Calculated properties

Within DFT (r2SCAN), amorphous GeSe$_2$ with one added Ir atom (most stable site in each amorphous cell, cell-averaged) (remark: not checked against measurements; a learned potential made the glass; the guest binds to a flaw of the glass in some cells; inside a band) is found to have a transition level above valence band (+2/+1) of -0.48 eV.
A Ga atom (bonded to 4 O at 1.82 to 1.88 Å) in amorphous In-Ga-Zn-O (In:Ga:Zn = 3:2:1) (defect-free, melt-quenched sample 6) was studied in HSE06 on r2SCAN geometries (remark: such values missed their lab check; a learned potential made the glass; the sign means little, as η is near 1), where its quadrupole coupling C_Q of ⁷¹Ga equals 15.5 MHz.